Computed values

r²SCAN predicts that Ba$_4$CeTiO$_8$ in #65 has a formation enthalpy of -3.25 eV atom⁻¹.